First-principles data

Task: estimate the HSE06 result for ordered CsHg₀.₅Cd₀.₅Cl₃ (space group Fm3̄m).
Answer: calculated smallest direct gap 1.74 eV

Q: What does r2SCAN+rVV10 give for rubidium tetrachloropalladate (Rb₂PdCl₄) (space group P4/mmm)?
A: The calculated smallest direct gap is 1.86 eV.

Q: What does r2SCAN give for Heusler CrRu₂Ge?
A: The calculated smallest direct gap is 0.13 eV.

Q: What does HSE06 give for AuHgTeCl (space group P2₁/m)?
A: The calculated smallest direct gap is 1.17 eV.

Task: estimate the HSE06 result for InLiCs₂F₆ (space group R3̄m).
Answer: calculated smallest direct gap 7.79 eV

Task: estimate the HSE06 result for CdHgAsBr (space group P2/m).
Answer: calculated smallest direct gap 1.86 eV

Q: What does HSE06 give for Ba4NI4Br (space group I222)?
A: The calculated smallest direct gap is 2.98 eV.

Task: estimate the r2SCAN result for Zr₂LiN₃ (space group Immm).
Answer: calculated smallest direct gap 1.13 eV